Computed values

| crystal | space group | case | observed | method | calculated band gap [eV] |
|---|---|---|---|---|---|
| Mg2CdZnSe4 | Cm | (001) biaxial strain, ε = -0.8% | - | DD-r²SCANH | 3.2 |
| chalcopyrite CuBSe2 | - | - | - | rVV10 | 1.5 |
| ZrWSe2Te2 | P-6m2 | - | - | HSE06 | 0.0 |
| Ba3Y | P4/mmm | - | - | HSE06 | 0.0 |
| LT-TiPtGe | - | - | - | LAK | 1.2 |
| zinc-blende BeTe | - | - | band gap = 2.8 eV (zinc blende, 300 K, indirect, optical reflection) | DD-PBE0 | 2.7 |
| Mg2TiO4 | P-3m1 | applied [1-100]–[0001] shear of +1.5% | - | MGGAC | 5.1 |
| CaMg2Sb2 | P-3m1 | (0001) biaxial strain, ε = +3% | - | PBEsol | 0.4 |